First-principles data

DFT (PBE) gives Li3AgO3 [No. 136] a lowest zone-center optical phonon frequency (negative if imaginary) of 88.81 cm-1, an orientationally averaged electronic relative permittivity ε_r,∞ of 5.222 and an orientationally averaged refractive index in the long-wavelength limit of 2.285.
PBE+SOC predicts that Hf [No. 229] has a density of electronic states g(E) within roughly 0.2 eV on either side of the Fermi level of 1.959 states/eV per atom.